Relaxed structures from a DFT study of Mn on Ge's site at the 30° Shockley partial in Ge (Fd-3m)

They can include metastable forms and reference structures, such as a clean host or a free molecule. Learned potentials proposed many of the starting structures, and made any amorphous part.

The defect in the perfect supercell (Ge575Mn, charge -2, net moment 5 μB), relaxed in r2SCAN:
576
Lattice="20.8635 -19.6703 0 20.8635 19.6703 0 0 0 16.0607" pbc="T T T"
Ge 20.862 -17.216 0
Ge 23.179 -16.395 0.001
Ge 16.227 -13.935 0.001
Ge 23.182 -13.936 0.001
Ge 18.545 -13.115 0
Ge 25.498 -13.115 0.001
Ge 11.59 -10.657 0
Ge 18.546 -10.656 0.001
Ge 25.503 -10.655 0.002
Ge 13.908 -9.837 0
Ge 20.864 -9.837 0
Ge 13.909 -7.378 0
Ge 20.863 -7.379 0
Ge 27.804 -7.372 0.018
Ge 9.272 -6.557 0
Ge 16.227 -6.558 0
Ge 23.18 -6.56 0
Ge 9.272 -4.098 0
Ge 16.228 -4.1 0
Ge 23.187 -4.101 0
Ge 4.632 -3.279 0
Ge 11.59 -3.278 0
Ge 18.547 -3.282 0
Ge 4.635 -0.821 0
Ge 11.591 -0.819 0
Ge 18.547 -0.823 0
Ge 25.505 -0.825 0
Ge 32.443 -0.811 0.017
Ge 6.953 0 0
Ge 13.909 0.002 0
Ge 20.866 -0.002 0
Ge 27.824 -0.006 -0.002
Ge 6.956 2.458 0
Ge 13.909 2.46 -0.001
Ge 20.864 2.457 -0.001
Ge 27.82 2.454 0
Ge 34.772 2.454 0.001
Ge 9.274 3.282 0.001
Ge 16.228 3.279 -0.001
Ge 23.183 3.277 0
Ge 30.136 3.279 0
Ge 37.089 3.277 0
Ge 23.18 5.736 -0.001
Ge 30.134 5.737 0
Ge 18.542 6.56 0
Ge 25.499 6.556 0
Ge 32.453 6.555 0
Ge 25.498 9.015 -0.001
Ge 20.857 9.835 0
Ge 27.816 9.836 0
Ge 13.927 9.854 0.029
Ge 27.818 12.294 -0.001
Ge 16.212 13.087 0.027
Ge 23.178 13.111 -0.001
Ge 23.178 15.57 -0.001
Ge 20.858 19.665 0
Ge 19.701 -16.396 2.008
Ge 19.703 -13.937 2.008
Ge 26.663 -13.932 2.007
Ge 15.067 -13.114 2.008
Ge 22.02 -13.116 2.008
Ge 15.068 -10.656 2.008
Ge 22.022 -10.657 2.009
Ge 28.985 -10.648 2.003
Ge 10.431 -9.835 2.007
Ge 17.385 -9.837 2.008
Ge 24.339 -9.837 2.008
Ge 10.432 -7.377 2.006
Ge 17.385 -7.378 2.008
Ge 24.327 -7.378 2.016
Ge 31.308 -7.365 1.985
Ge 12.749 -6.557 2.007
Ge 19.703 -6.561 2.008
Ge 26.64 -6.561 2.015
Ge 33.648 -6.584 1.996
Ge 5.794 -4.098 2.007
Ge 12.75 -4.099 2.007
Ge 19.707 -4.103 2.007
Ge 26.666 -4.101 2.008
Ge 33.606 -4.118 1.984
Ge 8.112 -3.278 2.008
Ge 15.068 -3.279 2.007
Ge 22.025 -3.282 2.007
Ge 28.989 -3.289 1.995
Ge 35.924 -3.292 1.997
Ge 1.158 -0.822 2.007
Ge 8.114 -0.82 2.008
Ge 15.069 -0.82 2.007
Ge 22.025 -0.823 2.007
Ge 28.98 -0.827 2.008
Ge 35.926 -0.832 2.003
Ge 3.475 -0.001 2.008
Ge 10.432 0.001 2.008
Ge 17.388 -0.002 2.007
Ge 24.344 -0.004 2.006
Ge 31.291 0.017 2.015
Ge 38.243 -0.008 2.005
Ge 3.478 2.458 2.008
Ge 10.433 2.459 2.007
Ge 17.387 2.456 2.007
Ge 24.342 2.455 2.007
Ge 31.289 2.47 2.016
Ge 38.247 2.452 2.007
Ge 5.796 3.28 2.008
Ge 12.751 3.282 2.007
Ge 19.705 3.278 2.007
Ge 26.66 3.276 2.007
Ge 33.612 3.278 2.008
Ge 12.751 5.74 2.004
Ge 19.702 5.737 2.006
Ge 26.658 5.735 2.007
Ge 33.612 5.735 2.009
Ge 15.077 6.541 2.02
Ge 8.117 6.563 2.005
Ge 22.021 6.556 2.007
Ge 28.976 6.558 2.007
Ge 15.07 8.99 2.01
Ge 22.02 9.016 2.006
Ge 28.976 9.016 2.007
Ge 10.44 9.845 1.997
Ge 17.382 9.836 2.01
Ge 24.339 9.834 2.007
Ge 17.408 12.298 2.01
Ge 24.341 12.293 2.007
Ge 19.721 13.108 2.02
Ge 26.658 13.114 2.007
Ge 19.7 15.568 2.004
Ge 22.017 16.389 2.007
Ge 20.862 -17.216 4.015
Ge 23.18 -16.393 4.015
Ge 16.225 -13.938 4.016
Ge 23.183 -13.934 4.015
Ge 18.542 -13.117 4.016
Ge 25.501 -13.113 4.015
Ge 11.589 -10.656 4.016
Ge 18.544 -10.658 4.016
Ge 25.504 -10.653 4.015
Ge 13.907 -9.836 4.015
Ge 20.861 -9.838 4.016
Ge 27.823 -9.834 4.012
Ge 13.907 -7.378 4.015
Ge 20.856 -7.379 4.019
Ge 27.823 -7.374 4.012
Ge 9.274 -6.557 4.014
Ge 16.223 -6.558 4.014
Ge 23.171 -6.56 4.021
Ge 30.147 -6.563 4.001
Ge 9.273 -4.098 4.015
Ge 16.227 -4.1 4.015
Ge 23.184 -4.101 4.016
Ge 30.14 -4.103 4.011
Ge 37.083 -4.105 4.009
Ge 4.635 -3.278 4.015
Ge 11.591 -3.278 4.015
Ge 18.547 -3.283 4.014
Ge 25.504 -3.282 4.014
Ge 32.462 -3.29 4
Ge 4.637 -0.82 4.015
Ge 11.592 -0.82 4.015
Ge 18.548 -0.826 4.013
Ge 25.501 -0.823 4.016
Ge 32.451 -0.828 4.012
Ge 39.404 -0.827 4.013
Ge 6.955 0.002 4.016
Ge 13.91 0 4.015
Ge 20.865 -0.003 4.014
Ge 27.82 -0.005 4.014
Ge 34.77 -0.008 4.012
Ge 6.957 2.46 4.015
Ge 13.91 2.458 4.015
Ge 20.864 2.456 4.014
Ge 27.818 2.455 4.016
Ge 34.769 2.451 4.015
Ge 9.275 3.283 4.015
Ge 16.233 3.267 4.021
Ge 23.183 3.276 4.014
Ge 30.132 3.287 4.021
Ge 37.087 3.273 4.015
Ge 9.277 5.742 4.013
Ge 16.232 5.721 4.022
Ge 23.181 5.735 4.014
Ge 30.132 5.743 4.019
Ge 11.595 6.564 4.014
Ge 18.546 6.555 4.017
Ge 25.499 6.556 4.014
Ge 32.452 6.557 4.016
Ge 11.594 9.023 4.009
Ge 18.544 9.015 4.013
Ge 25.5 9.014 4.014
Ge 13.916 9.837 4.011
Ge 20.864 9.833 4.017
Ge 27.817 9.838 4.014
Ge 13.9 12.299 4.021
Ge 20.879 12.293 4.022
Ge 27.82 12.296 4.013
Ge 16.226 13.104 4.011
Ge 23.192 13.112 4.021
Ge 23.181 15.571 4.015
Ge 18.539 16.384 4.014
Ge 20.859 19.666 4.015
Ge 19.701 -16.396 6.023
Ge 19.704 -13.937 6.023
Ge 26.663 -13.931 6.023
Ge 15.065 -13.117 6.023
Ge 22.022 -13.116 6.023
Ge 15.066 -10.658 6.023
Ge 22.024 -10.657 6.023
Ge 28.983 -10.649 6.023
Ge 10.43 -9.834 6.023
Ge 17.383 -9.838 6.023
Ge 24.342 -9.836 6.023
Ge 10.431 -7.376 6.023
Ge 17.379 -7.379 6.023
Ge 24.343 -7.377 6.023
Ge 31.296 -7.371 6.022
Ge 12.749 -6.557 6.023
Ge 19.694 -6.56 6.023
Ge 26.664 -6.56 6.022
Ge 33.62 -6.563 6.024
Ge 5.796 -4.097 6.023
Ge 12.75 -4.099 6.023
Ge 19.705 -4.101 6.023
Ge 26.664 -4.101 6.023
Ge 33.607 -4.103 6.021
Ge 8.114 -3.277 6.023
Ge 15.068 -3.28 6.023
Ge 22.024 -3.281 6.023
Ge 28.985 -3.286 6.023
Ge 35.929 -3.289 6.022
Ge 1.157 -0.822 6.023
Ge 8.116 -0.819 6.023
Ge 15.069 -0.822 6.023
Ge 22.023 -0.822 6.023
Ge 28.979 -0.826 6.023
Ge 35.926 -0.829 6.022
Ge 3.475 -0.001 6.023
Ge 10.433 0.002 6.023
Ge 17.391 -0.011 6.023
Ge 24.341 -0.002 6.023
Ge 31.298 -0.006 6.022
Ge 38.245 -0.008 6.023
Ge 17.392 2.443 6.023
Ge 3.478 2.458 6.023
Ge 10.434 2.461 6.023
Ge 24.34 2.457 6.023
Ge 31.293 2.454 6.022
Ge 38.247 2.452 6.023
Ge 5.796 3.28 6.023
Ge 12.752 3.281 6.023
Ge 19.707 3.275 6.023
Ge 26.658 3.277 6.023
Ge 33.611 3.274 6.023
Ge 12.751 5.74 6.023
Ge 19.706 5.733 6.022
Ge 26.657 5.736 6.023
Ge 33.611 5.733 6.023
Ge 8.117 6.561 6.023
Ge 15.072 6.555 6.023
Ge 22.024 6.554 6.023
Ge 28.972 6.566 6.023
Ge 15.065 9.015 6.022
Ge 22.025 9.013 6.022
Ge 28.974 9.022 6.023
Ge 10.44 9.839 6.023
Ge 17.385 9.835 6.022
Ge 24.343 9.834 6.023
Ge 17.384 12.295 6.022
Ge 24.355 12.293 6.023
Ge 19.706 13.109 6.022
Ge 26.668 13.114 6.023
Ge 19.701 15.569 6.023
Ge 22.019 16.389 6.023
Ge 20.862 -17.216 8.031
Ge 23.18 -16.393 8.03
Ge 16.225 -13.938 8.03
Ge 23.183 -13.934 8.031
Ge 18.543 -13.117 8.03
Ge 25.501 -13.113 8.031
Ge 11.589 -10.656 8.03
Ge 18.544 -10.658 8.03
Ge 25.504 -10.653 8.031
Ge 13.907 -9.836 8.031
Ge 20.862 -9.838 8.03
Ge 27.823 -9.834 8.033
Ge 13.907 -7.378 8.031
Ge 20.856 -7.379 8.026
Ge 27.822 -7.374 8.033
Ge 9.275 -6.557 8.032
Ge 16.224 -6.558 8.032
Ge 23.172 -6.56 8.025
Ge 30.147 -6.564 8.043
Ge 9.273 -4.098 8.031
Ge 16.227 -4.1 8.031
Ge 23.184 -4.101 8.03
Ge 30.141 -4.103 8.034
Ge 37.082 -4.105 8.036
Ge 4.635 -3.278 8.03
Ge 11.591 -3.278 8.03
Ge 18.547 -3.283 8.032
Ge 25.504 -3.282 8.031
Ge 32.462 -3.288 8.042
Ge 4.637 -0.819 8.03
Ge 11.592 -0.82 8.03
Ge 18.548 -0.826 8.033
Ge 25.501 -0.823 8.029
Ge 32.45 -0.827 8.032
Ge 39.404 -0.827 8.032
Ge 6.955 0.002 8.03
Ge 13.91 0 8.031
Ge 20.865 -0.003 8.031
Ge 27.821 -0.005 8.031
Ge 34.77 -0.008 8.033
Ge 6.957 2.46 8.03
Ge 13.91 2.458 8.031
Ge 20.864 2.456 8.031
Ge 27.818 2.455 8.03
Ge 34.769 2.451 8.031
Ge 9.275 3.283 8.031
Ge 16.233 3.267 8.026
Ge 23.182 3.276 8.032
Ge 30.132 3.286 8.025
Ge 37.087 3.273 8.031
Ge 9.277 5.742 8.032
Ge 16.232 5.722 8.024
Ge 23.181 5.735 8.032
Ge 30.132 5.742 8.026
Ge 11.595 6.564 8.032
Ge 18.547 6.555 8.028
Ge 25.499 6.556 8.031
Ge 32.452 6.556 8.03
Ge 11.594 9.023 8.037
Ge 18.545 9.014 8.03
Ge 25.5 9.014 8.031
Ge 13.916 9.836 8.033
Ge 20.864 9.833 8.028
Ge 27.817 9.838 8.032
Ge 13.901 12.298 8.025
Ge 20.877 12.293 8.024
Ge 27.821 12.296 8.033
Ge 16.227 13.105 8.033
Ge 23.191 13.112 8.026
Ge 23.181 15.571 8.03
Ge 18.539 16.384 8.032
Ge 20.859 19.666 8.031
Ge 19.701 -16.396 10.038
Ge 19.703 -13.937 10.038
Ge 26.663 -13.932 10.039
Ge 15.067 -13.115 10.038
Ge 22.021 -13.116 10.038
Ge 15.068 -10.657 10.038
Ge 22.023 -10.657 10.037
Ge 28.985 -10.649 10.042
Ge 10.431 -9.836 10.039
Ge 17.386 -9.837 10.038
Ge 24.34 -9.837 10.038
Ge 10.433 -7.377 10.039
Ge 17.386 -7.378 10.038
Ge 24.327 -7.377 10.03
Ge 12.749 -6.557 10.039
Ge 19.704 -6.561 10.038
Ge 26.64 -6.561 10.03
Ge 33.647 -6.582 10.048
Ge 5.794 -4.098 10.039
Ge 12.75 -4.099 10.038
Ge 19.707 -4.103 10.039
Ge 26.665 -4.101 10.037
Ge 8.112 -3.278 10.038
Ge 15.068 -3.279 10.039
Ge 22.025 -3.282 10.039
Ge 28.989 -3.288 10.049
Ge 35.923 -3.292 10.049
Ge 1.159 -0.822 10.038
Ge 8.114 -0.82 10.038
Ge 15.069 -0.821 10.039
Ge 22.025 -0.823 10.039
Ge 28.98 -0.826 10.037
Ge 35.926 -0.832 10.042
Ge 3.476 -0.001 10.037
Ge 10.432 0.001 10.038
Ge 17.388 -0.003 10.039
Ge 24.344 -0.004 10.039
Ge 31.291 0.017 10.03
Ge 38.243 -0.007 10.04
Ge 3.478 2.458 10.038
Ge 10.433 2.459 10.038
Ge 17.387 2.455 10.039
Ge 24.342 2.455 10.039
Ge 31.289 2.469 10.03
Ge 38.247 2.452 10.039
Ge 5.796 3.28 10.038
Ge 12.75 3.282 10.038
Ge 19.705 3.278 10.038
Ge 26.66 3.275 10.039
Ge 33.612 3.277 10.038
Ge 12.75 5.74 10.042
Ge 19.702 5.736 10.039
Ge 26.659 5.735 10.038
Ge 33.612 5.735 10.037
Ge 15.077 6.541 10.027
Ge 8.117 6.562 10.04
Ge 22.021 6.556 10.038
Ge 28.976 6.557 10.038
Ge 15.071 8.991 10.035
Ge 22.02 9.015 10.039
Ge 28.976 9.015 10.038
Ge 10.44 9.844 10.049
Ge 17.384 9.835 10.034
Ge 24.338 9.834 10.038
Ge 17.409 12.297 10.034
Ge 24.341 12.294 10.039
Ge 19.72 13.109 10.027
Ge 26.658 13.114 10.039
Ge 19.701 15.569 10.041
Ge 22.018 16.389 10.038
Ge 31.308 -7.365 10.059
Ge 33.605 -4.115 10.057
Ge 20.863 -17.215 12.045
Ge 23.179 -16.394 12.045
Ge 16.227 -13.936 12.045
Ge 23.182 -13.936 12.045
Ge 18.545 -13.115 12.046
Ge 25.499 -13.114 12.046
Ge 11.59 -10.657 12.046
Ge 18.546 -10.656 12.045
Ge 25.504 -10.655 12.045
Ge 13.908 -9.837 12.046
Ge 20.864 -9.837 12.046
Ge 27.819 -9.833 12.05
Ge 13.909 -7.378 12.046
Ge 20.864 -7.379 12.046
Ge 27.803 -7.372 12.028
Ge 9.272 -6.557 12.046
Ge 16.227 -6.559 12.046
Ge 23.181 -6.56 12.046
Ge 9.273 -4.098 12.046
Ge 16.228 -4.1 12.046
Ge 23.186 -4.101 12.045
Ge 30.158 -4.114 12.049
Ge 4.633 -3.279 12.046
Ge 11.591 -3.278 12.046
Ge 18.547 -3.282 12.046
Ge 25.506 -3.284 12.047
Ge 4.635 -0.821 12.046
Ge 11.591 -0.819 12.046
Ge 18.547 -0.823 12.046
Ge 25.505 -0.825 12.046
Ge 32.443 -0.81 12.027
Ge 39.406 -0.827 12.047
Ge 6.953 0 12.045
Ge 13.909 0.002 12.046
Ge 20.866 -0.002 12.046
Ge 27.824 -0.006 12.047
Ge 34.768 -0.004 12.05
Ge 6.955 2.458 12.046
Ge 13.909 2.46 12.047
Ge 20.864 2.457 12.046
Ge 27.82 2.454 12.046
Ge 34.771 2.453 12.045
Ge 9.274 3.282 12.045
Ge 16.228 3.279 12.047
Ge 23.183 3.276 12.046
Ge 30.136 3.279 12.046
Ge 37.089 3.277 12.046
Ge 9.277 5.74 12.048
Ge 16.224 5.737 12.049
Ge 23.18 5.736 12.046
Ge 30.134 5.737 12.046
Ge 11.593 6.575 12.048
Ge 18.542 6.56 12.045
Ge 25.499 6.556 12.046
Ge 32.453 6.555 12.046
Ge 18.536 9.02 12.048
Ge 25.498 9.015 12.046
Ge 20.857 9.835 12.045
Ge 27.816 9.836 12.046
Ge 13.927 9.854 12.018
Ge 20.86 12.295 12.048
Ge 27.818 12.294 12.046
Ge 16.215 13.088 12.017
Ge 23.178 13.111 12.046
Ge 23.178 15.57 12.046
Ge 18.527 16.382 12.046
Ge 20.859 19.666 12.045
Ge 30.117 -6.58 12.072
Ge 37.075 -4.116 12.061
Ge 32.469 -3.255 12.07
Ge 11.601 9.034 12.062
Ge 13.905 12.296 12.068
Ge 33.612 -4.115 14.049
Ge 19.71 -16.384 14.053
Ge 19.71 -13.928 14.053
Ge 26.65 -13.948 14.054
Ge 15.067 -13.116 14.053
Ge 22.026 -13.11 14.053
Ge 15.068 -10.658 14.053
Ge 22.028 -10.653 14.054
Ge 28.973 -10.678 14.054
Ge 10.431 -9.836 14.053
Ge 17.386 -9.837 14.053
Ge 24.344 -9.834 14.054
Ge 31.263 -9.814 14.054
Ge 10.432 -7.377 14.053
Ge 17.386 -7.379 14.054
Ge 24.345 -7.375 14.054
Ge 31.309 -7.372 14.051
Ge 12.749 -6.557 14.053
Ge 19.704 -6.56 14.054
Ge 26.663 -6.563 14.054
Mn 33.61 -6.557 14.052
Ge 5.794 -4.098 14.053
Ge 12.75 -4.099 14.053
Ge 19.707 -4.102 14.053
Ge 26.671 -4.103 14.053
Ge 8.112 -3.278 14.053
Ge 15.069 -3.279 14.053
Ge 22.026 -3.282 14.053
Ge 28.992 -3.29 14.053
Ge 35.899 -3.257 14.052
Ge 1.153 -0.827 14.053
Ge 8.114 -0.819 14.053
Ge 15.069 -0.82 14.053
Ge 22.026 -0.823 14.053
Ge 28.985 -0.83 14.053
Ge 35.95 -0.811 14.053
Ge 3.47 -0.007 14.053
Ge 10.432 0.003 14.053
Ge 17.388 -0.002 14.053
Ge 24.345 -0.004 14.053
Ge 31.301 -0.002 14.053
Ge 38.257 0.016 14.053
Ge 3.471 2.45 14.053
Ge 10.433 2.461 14.053
Ge 17.387 2.455 14.053
Ge 24.342 2.455 14.053
Ge 31.294 2.454 14.053
Ge 38.259 2.469 14.053
Ge 5.787 3.268 14.053
Ge 12.75 3.286 14.053
Ge 19.704 3.279 14.053
Ge 26.661 3.275 14.053
Ge 33.613 3.275 14.053
Ge 12.751 5.744 14.053
Ge 19.701 5.738 14.053
Ge 26.658 5.735 14.053
Ge 33.613 5.733 14.053
Ge 8.099 6.542 14.053
Ge 15.067 6.572 14.054
Ge 22.02 6.557 14.053
Ge 28.976 6.558 14.053
Ge 15.049 9.03 14.054
Ge 22.018 9.017 14.053
Ge 28.976 9.016 14.053
Ge 17.372 9.842 14.053
Ge 24.337 9.834 14.053
Ge 17.363 12.303 14.053
Ge 24.341 12.294 14.053
Ge 19.686 13.106 14.053
Ge 26.658 13.114 14.053
Ge 19.695 15.565 14.052
Ge 22.012 16.385 14.053
Ge 30.118 -6.582 16.032
Ge 37.073 -4.117 16.045
Ge 32.471 -3.257 16.031
Ge 11.601 9.034 16.045
Ge 13.904 12.294 16.037
Ge 27.818 -9.833 16.057
Ge 30.159 -4.116 16.056
Ge 25.506 -3.284 16.059
Ge 39.405 -0.828 16.059
Ge 34.768 -0.003 16.056
Ge 9.277 5.74 16.059
Ge 16.224 5.737 16.059
Ge 11.593 6.575 16.059
Ge 18.537 9.019 16.058
Ge 20.86 12.295 16.059
Ge 18.526 16.381 16.058
